Computed values

Q: What does RPBE give for SiO2 (P3121) (α-quartz structure, in biaxial tension in (10-10), equal strains in the plane, free along its normal) (remark: not checked against measurements; the crystal gives way abruptly)?
A: The theoretical strength σth under biaxial loading (first maximum of true stress vs. strain) is 29.3 GPa and the engineering strain at the ideal biaxial strength is 18.5 %.

Q: What does PBEsol on rescaled r2SCAN geometries (VASP) give for the Ti-on-Ge substitutional defect at the (0001)-plane I3 (T2) SF in hexagonal Ge (P6₃/mmc, #194) (in the q = 0 charge state) (remark: not checked against measurements)?
A: The E_seg at the site nearest the fault plane, negative for binding is 0.097 eV and the minimum segregation energy among sites near the fault, negative if attractive is 0.076 eV.

Q: What does optB88-vdW//rev-vdW-DF2 give for the reaction Si(CH3)(OC(CH3)(CHC(CH3)(O)))* → acac* + SiCH3* on Cu(111) (acac: acetylacetonate) (remark: not checked against measurements)?
A: The reaction energy for separately adsorbed reactants and products is 0.61 eV.

Q: What does optB88-vdW//r2SCAN+rVV10 give for an inhibitor layer of iodoethane (bound by EtI + H* → C2H5* + HI) on amorphous Al₂O₃ surface with an OH density of 7.2 nm⁻² (slab cell with a surface area of 1.11 nm²) (remark: r2SCAN+rVV10 missed its lab check on layers' densities and losses; one patch of a glass that a learned potential made; the full layer is unfavourable at 200 °C and 100 Pa; the slab has a lower form)?
A: The saturation coverage θ_sat (filled until no sites remain or further molecules gain over 0.6 eV less than the first) is 4.5 molecules per nm².

Q: What does ωB97M-V//ωB97X-D3(BJ) give for the dissociation of an isolated NbCl₅(CO) molecule into NbCl₄(CO) and Cl⁻ upon capture of a free electron (remark: not checked against measurements)?
A: The 0 K thermochemical threshold energy is -0.89 eV.

Task: estimate the r2SCAN result for Si-terminated (111) face of cubic fluorite-type CoSi₂ with an isolated O adatom in each surface cell (termination with the outermost layer 0.77 Å above the (Co) layer beneath it, 147 Å² surface supercell).
Answer: mean Co–O bond distance across the interface between added atoms and substrate 1.93 Å and mean Si–O bond distance across the interface between added atoms and substrate 1.60 Å

Q: What does RPBE//rev-vdW-DF2 give for the decomposition of adsorbed Al(acac)(N(CH₃)₂)2 to adsorbed Al(N(CH₃)₂)2 and adsorbed acetylacetonate on the Al/Sc-terminated (111) surface of Al₃Sc (acac: acetylacetonate) (remark: DFT didn't follow the whole path; the reactant is unbound in this method, so this means little)?
A: The activation barrier relative to the adsorbed reactant is 0.66 eV.

Q: What does RPBE on r2SCAN geometries give for a single interstitial Rh atom in a-Ni₅₀Zr₅₀ (inserted into the largest voids, then relaxed, average over sites) (remark: not checked against measurements; a learned potential made the glass)?
A: The solution energy relative to bulk Rh is -1.03 eV and the transition-state solution energy for the easiest hop, relative to bulk rhodium is -0.24 eV.

Q: What does r2SCAN give for substitutional Fe in diamond (C) (total magnetic moment 0 μB for q = 0 and 1 μB for q = -1) (remark: this method missed its lab check)?
A: The acceptor ionization energy (0/-) is 3.60 eV and the (0/-) acceptor level below the conduction band is 0.76 eV.

Task: estimate the r2SCAN result for a Ga atom (neighbours O at 1.90, 1.91 and 2.01 Å; nearest metal Ga at 2.71 Å; 3.34 Å from the defect) with the most spin in its sphere at an O vacancy (charge +1; the missing O was bonded to 2 Ga and 1 Zn; nearest metals Ga at 1.1 Å, Zn at 2.1 Å, Ga at 2.8 Å, Ga at 3.0 Å and Ga at 3.2 Å) in a-InGaZnO₄ (remark: not checked against measurements; a learned potential made the glass; this method's Ga and In couplings were 30 to 70% too small in two measured radicals; the isotropic part lacks core polarization; this form is never the stable one in HSE06).
Answer: Ga-69 isotropic HFCC 4466 MHz, ⁶⁹Ga hyperfine tensor principal component with the smallest absolute value 4389 MHz, intermediate-magnitude principal value of the ⁶⁹Ga hyperfine tensor 4392 MHz and ⁶⁹Ga hyperfine coupling Azz (largest-magnitude principal value) 4617 MHz

Q: What does rev-vdW-DF2 give for the band of the symmetric N-H stretch of weakly hydrogen-bonded NH2 bonded to Si (2 modes per cell) at the reacting site before the step N-H* + SiMe2(NMe2)2 → N-SiMe(NMe2)2* + CH4 on β-Si3N4(0001) with 6.0 NH2 and 6.0 NH per nm² (1.5 nm² cell) (remark: such values missed their lab check in r2SCAN+rVV10)?
A: The harmonic band position averaged over modes with intensities as weights is 3392 cm^-1.

Task: estimate the r2SCAN + T-matrix and Boltzmann transport result for a F interstitial defect in InP (indium phosphide) (1×10²⁰ cm⁻³ of defects in the -1 charge state, neglecting phonon-carrier scattering) (remark: this method missed its lab check on dopants that give free carriers; the defect's scattering is probably a little low).
Answer: κ_lat at 300 K with defect-induced IFC changes alone (defect mass set to zero) 36.4 W/(m K)

Q: What does optB86b-vdW on r2SCAN geometries give for vacancy-mediated migration of Ru in cubic Mo (Im-3m, #229) (substitutional on the Mo site, paired with V_Mo) (remark: the same calculation in r2SCAN missed its lab check on differences between solutes)?
A: The Q with thermal equilibrium vacancies is 3.61 eV and the Q at fixed vacancy concentration is 0.72 eV.

Q: What does r2SCAN+rVV10 give for H2 adsorbed on a-MoO₃ with 4.1 OH/nm² (Mo native oxide model) (slab cell with a surface area of 1.46 nm²) (remark: one patch of a glass that a learned potential made)?
A: The Δμz of the cell on adsorption, with z along the outward normal and positive meaning positive end outward is 0.00 e Å, the zero-point energy correction to the adsorption energy is 0.07 eV and the molar entropy of adsorption (harmonic) at 250 °C and 1 bar is -83 J/(mol K).

Q: What does r2SCAN+rVV10 give for atomic S adsorbed on hydroxylated anatase TiO2(001), with 4.7 terminal OH per nm² (coverage of 0.78 nm⁻²) (remark: not checked against measurements; the real surface's reconstruction is left out)?
A: The Ead (negative values indicate attraction to the surface) is -1.54 eV.

Task: estimate the RPBE result for near-interface regular Ga–O bond, a-HfO₂ on a-InGaZnO₄ (1.4 Å into the amorphous InGaZnO4 from interface 1, total charge 0, reaction: among the atoms of Ga-O + HF, a step that breaks Ga-O, In-O, In-O, In-O, In-F, In-O, In-O, Zn-O, Zn-O, O-Hf, O-Hf and Hf-O and forms Ga-F, Ga-O, Ga-O, Ga-O, In-O, In-O, In-O, In-O, Zn-O, O-Hf, Hf-O, Hf-O and Hf-H) (remark: one path at one site in one model; a more direct path may be much lower; may include a change elsewhere in the stack; not checked against measurements).
Answer: forward reaction barrier 1.38 eV and Ea,rev 0.30 eV